Pb2NbZrO6 (space group P4/mmm)
functional: MACE-MPA-0 (machine-learned potential)
E_form: -2.31 eV/atom